Computed values

compound	space group	system	method	remark	result
(101)-oriented alpha-cristobalite SiO2 with 4.9 Q3 Si-OH surface sites per nm²	-	band of the rock of CH3 bonded to N (mixed with the antisymmetric N-C stretch of CH3 bonded to N; torsion of OH bonded to Si; the 2nd highest in wavenumber of 3 such; 9 modes per cell) at the reacting site after the step Hf-O-H* + Hf(NMe2)4 → Hf-O-Hf(NMe2)3* + HNMe2 (earlier: HfCl4 binds at O-H and loses Cl as HCl, then H2O replaces the grafted group's Cl with OH, releasing HCl (three times)), 1.6 nm² supercell	rev-vdW-DF2	not checked against measurements; the product may have lower forms	IR intensity per cell with the field normal to the surface 25 km/mol
amorphous In-Ga-Zn oxide (In:Ga:Zn = 4:1:1)	-	In atom (bonded to 6 O; 3.64 Å from the defect) at an O vacancy (charge +2; the missing O was bonded to 4 In; nearest metals In at 2.0 Å, In at 2.6 Å, In at 2.6 Å, In at 2.7 Å and In at 3.6 Å)	r²SCAN	not checked against measurements; a learned potential made the glass; includes a lasting rearrangement of the glass; without the cell's charged background, about 0.2 eV higher per unit of positive charge; with the core hole its sign may differ	In 1s BE shift (initial state only) vs. mean In BE of the defect-free film -0.05 eV; initial-state indium 1s core-electron binding energy minus that of the same atom without the defect 0.08 eV
ScCp2Cl adsorbed on Al/Sc-terminated Al3Sc(111) precovered with 10.3 Sc per nm²	-	2.03 nm² surface supercell	RPBE//rev-vdW-DF2	the same calculation in rev-vdW-DF2 missed its lab check on clean surfaces; the program warned about an electronic state; an adsorbed state may be short-lived; it may split as it lands	chemisorption or physisorption energy (negative if bound) -1.32 eV
hexagonal La2O3	P-3m1	Zr on La's site next to interstitial O, charge 0, spin 1/2, about Cs symmetry, nucleus: La with 7 O at 2.37 to 2.72 Å, 2.42 Å from the atom with the most spin	r²SCAN on HSE06 geometries	this charge is never the stable one; the isotropic part lacks core polarization	isotropic part of the ¹³⁹La hyperfine tensor 73.3 MHz; anisotropic ¹³⁹La hyperfine coupling constant b (A∥ = a + 2b) 22.3 MHz
bare Al(111)	-	band of the antisymmetric deformation of CH3 bonded to Si (6 modes per cell) at the reacting site after the step SiMe3(NMe2) → SiMe3* + NMe2*, 1.1 nm² cell	r²SCAN+rVV10	not checked against measurements; the product may have lower forms	IR intensity per cell with the field normal to the surface 1.4 km/mol
AlH2* → AlH* + H* on η2-CuAl(001) (Al/Cu-terminated, axis convention b < c < a)	-	-	rev-vdW-DF2	-	d_TS(Al-H), breaking bond 2.54 Å; rigid-slab imaginary frequency at the first-order saddle point, given as a positive number 473 cm⁻¹; transition-state net Bader charge of the adsorbate -0.47 e; zero-point vibrational energy correction to the forward reaction barrier -0.05 eV
amorphous InGaZnO4 with a surface OH density of 6.9 nm⁻²	-	band of the Ga-O stretch of OH bonded to Ga and In (one mode per cell) at the reacting site before the step O-GaMe2* + H2O → O-GaMe(OH)* + CH4 (earlier: GaMe3 binds at O-H and loses Me as CH4), 1.2 nm² supercell	PBEsol	one small patch, and a learned potential made the glass	average interatomic distance in the bonds that stretch 1.899 Å
amorphous InGaZnO_x (In/Ga/Zn molar ratio 5/1/3)	-	O atom (neighbours Zn at 1.89 Å (which has 4 O), Zn at 2.01 Å (4 O), Zn at 2.02 Å (4 O), In at 2.31 Å (5 O); 3.3 Å from the defect) at an O vacancy (charge +2; the missing O was bonded to 2 In and 2 Zn; nearest metals In at 2.1 Å, Zn at 2.4 Å, In at 2.5 Å, Zn at 2.7 Å and Zn at 2.9 Å)	LAK ΔSCF on r²SCAN geometries	not checked against measurements; a learned potential made the glass; includes a lasting rearrangement of the glass; without the cell's charged background, about 0.2 eV higher per unit of positive charge	O 1s BE shift vs. mean O BE of the defect-free film -0.28 eV
α-quartz germanium dioxide	No. 152	migration of the Mo interstitial, path: the lowest for long-range travel along one line, charge +2	PBEsol	not checked against measurements	activation energy for migration 1.41 eV
5L MoSe2 with layer sequence AbA–BcB–CaC–BcB–AbA (bottom to top)	-	site order: bottom to top, uppercase = anion	HSE06 on r²SCAN+rVV10 geometries	not checked against measurements	conduction band minimum at 0.56 of the way along Γ–K relative to the top vacuum level -3.854 eV; wavefunction weight on layer 1 from the bottom at the conduction band edge E_c 13 %; wavefunction weight on layer 2 from the bottom at the conduction band edge E_c 25 %; wavefunction weight on layer 3 from the bottom at the conduction band edge E_c 25 %; wavefunction weight on layer 4 from the bottom at the conduction band edge E_c 25 %; wavefunction weight on layer 5 from the bottom at the conduction band edge E_c 13 %
interstitial H near the interface of Si3N4 on the polar faces of Al0.25Ga0.75N	-	5.7 Å into the amorphous Si3N4 from interface 2, the N face, (000-1), of Al0.25Ga0.75N against Si3N4, bonded to 1 N at charge +1, bonded to 1 Si at charge -1	HISS	one site in one model; a metastable level in HSE06; its rebonding leaves an atom further out short of a bond; the defect moves or rebonds away from this site; the H stays a proton, with its electrons on the stack's own atoms; its depth differs with its charge; the same calculation in HSE06 missed its lab check	defect transition level (0/-1) above E_V of Al0.25Ga0.75N 0.93 eV
Mo2C	Pbcn	Rh migration by the vacancy mechanism, on Mo's site, paired with a vacancy of Mo, axes a < c < b, rich limits set by the pure elements or spontaneous vacancies, ignoring other compounds	r²SCAN	this method missed its lab check; diffusion in real samples may be far faster	Mo-rich activation energy for diffusion via equilibrium vacancies 4.85 eV; C-rich activation energy for diffusion via equilibrium vacancies 4.60 eV
the reaction Al(N(CH3)2)(Cp)* → Al(N(CH3)2)* + (Cp)* on Al/Ir-terminated IrAl(110)	-	-	harmonic transition-state theory on RPBE//rev-vdW-DF2	an adsorbate's ring lies on the surface, and has nearly left its metal	decadic logarithm of the forward rate coefficient in s⁻¹ at 200 °C 10.7; decadic logarithm of the forward rate coefficient in s⁻¹ at 300 °C 11.2; decadic logarithm of the forward rate coefficient in s⁻¹ at 400 °C 11.6
5-layer WSe2 with AbA BaB AcA CbC BcB stacking	-	site order: bottom to top, uppercase = anion	rev-vdW-DF2	not checked against measurements; sensitive to the choice of valence shells	binding energy per interface between layers 22.80 meV/Å^2
germanium (100) surface in the 2×1 reconstruction with one hydrogen atom bonded to each dimer atom	-	O atom (in Cl2MoO2; bonded to Mo) of reacted MoO2Cl2 (inserted into a surface Ge-Ge bond), θ = 0.78 nm⁻²	r²SCAN ΔSCF on r²SCAN+rVV10 geometries	its lab check passed, but had no case like this; other products may be lower; less sure, as electrons probably drifted into a level that the hole pulls down	O 1s BE (vs. E_vac of the adsorbate-free surface, one-point calibration to experiment) 535.53 eV
initially clean wurtzite ZnO(10-10) surface after adsorption of 11.9 H atoms per nm²	-	surface unit cell of 1.34 nm²	r²SCAN+rVV10	a rebuilt layer, which a real surface needn't reach; from a provisional projection	mean ICOHP of remaining zinc–oxygen back bonds after the modification at surface Zn attached to 1 added H -1.97 eV